reaction Ru(tmm)(CO)3* → Ru(CH2C(CH)CH2)(CO)3* + H* on Ru(0001), tmm: trimethylenemethane / r²SCAN+rVV10//rev-vdW-DF2 (remark: the same calculation in rev-vdW-DF2 missed its lab check) / activation energy (E_a) relative to the adsorbed reactant state 0.38 eV / transition-state energy relative to the gas-phase reactant -3.62 eV
bond scission of adsorbed CH3CH2I that gives CH3CHI* and H* on molybdenum (110) / optB88-vdW//rev-vdW-DF2 (remark: the same calculation in rev-vdW-DF2 missed its lab check; the path may rise further; only an estimate, as no saddle converged; a reactant or product has no intact minimum; further bonds break past the saddle) / activation energy (E_a) relative to the adsorbed reactant state 0.44 eV / transition-state energy relative to the gas-phase reactant -0.97 eV
N(CH3)3 transfer from adsorbed AlH2(N(CH3)3) to the Ir(111) surface (leaving adsorbed AlH2) / optB88-vdW//rev-vdW-DF2 (remark: the same calculation in rev-vdW-DF2 missed its lab check) / activation energy (E_a) relative to the adsorbed reactant state 1.46 eV
the reaction Rh(EtCp)(CO)* → Rh(CO)* + (EtCp)* on Rh(111) / r²SCAN+rVV10//rev-vdW-DF2 (remark: the same calculation in rev-vdW-DF2 missed its lab check; DFT didn't follow the whole path; the slab's lower magnetic state isn't used) / activation energy (E_a) relative to the adsorbed reactant state 0.67 eV